PBEsol predicts that the (110) surface of ZrCoNiSn [F-43m] (8.8 Å film) has a vacuum work function of 4.00 eV. PBEsol gives Y4Ga2N [I4/mmm, tetragonal] a mean atomic volume of 22.6 Å^3/atom.